r²SCAN on HSE06 geometries predicts that As-site O paired with a Ga vacancy defect in cubic gallium arsenide (charge -1, spin 1/2, about Cs symmetry, nucleus: As with 4 Ga at 2.45 to 2.50 Å, 4.17 Å from the atom with the most spin, mean of 2 alike) has a quadrupole coupling eQVzz/h of ⁷⁵As of 14.9 MHz and a net spin on the atom (in its Voronoi cell) of 0.039 electrons.
PBEsol on HSE06 geometries predicts that Si-site As paired with an O interstitial in low quartz (silica) (charge 0, spin 1/2, about C1 symmetry, nucleus: As with 5 O at 1.71 to 1.78 Å, part of the defect, 1.72 Å from the atom with the most spin) has a quadrupole coupling eQVzz/h of ⁷⁵As of -55.2 MHz and a net spin on the atom (in its Voronoi cell) of -0.019 electrons.